First-principles data

fluorinated rutile SnO2(110), with 9.3 F per nm², reaction Sn* + 4 F* + pyridine(g) → Sn vacancy + SnF4(py)(g) (py = pyridine) at a top Sn atom (originally bonded to 5 O and 1 F), 1.29 nm² cell
functional: ωB97M-V//r2SCAN+rVV10
remark: not checked against measurements; sensitive to the slab's thickness
overall ΔE per removed atom: 4.62 eV

surface-fluorinated monoclinic ZrO₂(1̄11) (F coverage: 18.0 atoms/nm²), reaction Zr* + 4 F* + CF3COOH(g) → Zr vacancy + ZrF3(CF3COO)(g) + HF(g) at a top Zr atom (originally bonded to 6 F; already out on the surface, 6.4 Å from its lattice site), rebuilt surface geometry, in-plane cell area 1.33 nm²
functional: HSE06-D3(BJ)//r2SCAN+rVV10
remark: r2SCAN+rVV10 missed its lab check on which materials etch; the surface has many rebuilt forms, and lower ones may exist; the surface is metastable, as it has a lower form
overall ΔE per removed atom: 2.74 eV